Computed values

A N_{O} center in CaH2P2O7 [C2/c] (at (0, 0.53, 0.25) on a 4e lattice site) was studied in HSE06, where its transition level above valence band (+3/+2) equals 0.71 eV, its transition level below conduction band (+3/+2) equals 6.99 eV, its transition level above valence band (0/-1) equals 2.66 eV and its transition level below conduction band (0/-1) equals 5.04 eV.
Within r2SCAN with HSE06 band edges, a Mn_{Li} center in LiBO2 [I-42d] (remark: further charges may be stable) is found to have a transition level above valence band (0/-2) of 7.50 eV, a transition level below conduction band (0/-2) of 1.71 eV, a transition level above valence band (-2/-3) of 8.25 eV, a transition level below conduction band (-2/-3) of 0.96 eV, a transition level above valence band (-3/-4) of 8.50 eV and a transition level below conduction band (-3/-4) of 0.72 eV.
a (11-20)-oriented BaB12H12 surface [P31c] (outermost layer a half layer of H, subsurface a half layer of H, a half layer of H, B, H, B, B, a half layer of H and B, from the bulk band edges) was studied in r2SCAN, where its electron affinity equals 1.7 eV.
N on As's site next to a vacancy of Ga in zinc-blende GaAs [F-43m] was studied in HSE06, where its transition level above valence band (-1/-2) equals 0.45 eV, its transition level below conduction band (-1/-2) equals 0.90 eV, its transition level above valence band (-2/-3) equals 0.65 eV and its transition level below conduction band (-2/-3) equals 0.70 eV.
Within r2SCAN with HSE06 band edges, a Ni_{Zn} center in ordered ZnSe0.25S0.75 [R3m] (crystallographic site 3a located at 0, 0, 0) is found to have an emission width at 300 K (hole capture at charge -1) of 0.26 eV.
A H_{Se} center in orthorhombic Sb2Se3 (growth environment most conducive to this defect, lattice site 4c (0.37, 0.25, 0.55)) was studied in r2SCAN+rVV10 with HSE06 band edges (remark: further charges may be stable), where its formation energy with Fermi level at valence band top (charge +1) equals 0.84 eV, its formation energy with Fermi level at valence band top (charge 0) equals 1.89 eV and its formation energy with Fermi level at valence band top (charge -1) equals 2.73 eV.
Within HSE06, the (33-1) surface of MgBe2Se3 [Cc] (ending in Se over MgBe2Se, from the bulk band edges) is found to have an ionization potential of 6.5 eV.
A dilute Co solute in YNi2Ge2 [I4/mmm] was studied in r2SCAN (remark: it replaces Ni; with a chemical potential of -0.61 eV for the replaced atom), where its heat of solution from its element equals -0.25 eV.